First-principles data

CaAgAs (space group P63/mmc) by PET-MAD-S 1.6 (machine-learned potential) -> heat of formation -0.87 eV/atom